First-principles data

Crystal & Theory & Remark & Thermodynamic energy threshold E_thr at 0 K [eV] \\
\hline
electron-impact dissociative attachment of BFBr gas forming BBr and F⁻ & ωB97M-V//ωB97X-D3(BJ) & not checked against measurements & 2.08 \\
gas-phase dissociative electron attachment e⁻ + ScMe2 → ScMe + CH3⁻ & CCSD(T)//ωB97X-D3(BJ) & not checked against measurements & 2.45 \\